Simulation summary

At the r²SCAN level, LiNb2O4 in Pnnm shows an E_f of -2.6 eV/atom.